{"compound": "hydroxylated α-Al2O3(0001), with 15.3 bridging OH per nm²", "system": "surface O atom (bonded to H and 2 Al, and to Ta of the adsorbate; donating 2 H bonds to O; level with the adsorbate-free surface's top heavy atom; O-Al 1.88 to 2.02 Å, O-adsorbate Ta 2.30 Å) beside the adsorbed product of the step O-H* + TaCl5 → O-TaCl4* + HCl, coverage 0.73 per nm²", "method": "r2SCAN ΔSCF on r2SCAN+rVV10 geometries", "remark": "its lab check passed, but had no case like this; the product may have lower forms", "core-level O 1s binding energy (from the vacuum level of the adsorbate-free surface, calibrated to one measured line) [eV]": 535.99, "core-level O 1s binding-energy shift (relative to the substrate's own line) [eV]": 1.75, "initial-state part of the O 1s shift (relative to the substrate's own line) [eV]": 1.49, "final-state (screening) part of the O 1s shift (relative to the substrate's own line) [eV]": 0.26}
{"compound": "H-terminated Si0.5Ge0.5(100)-(2×1) (one H per dimer atom)", "system": "O atom (in C4H12HfO4; bonded to C and Hf; O-C 1.40 Å, O-Hf 1.95 Å) of reacted Hf(OMe)4 (inserted into a surface Ge-Si bond), coverage 0.82 per nm²", "method": "HSE06 ΔSCF on r2SCAN+rVV10 geometries", "remark": "its lab check passed, but had no case like this; one random arrangement of the alloy; other products may be lower", "core-level O 1s binding energy (from the vacuum level of the adsorbate-free surface, calibrated to one measured line) [eV]": 535.88}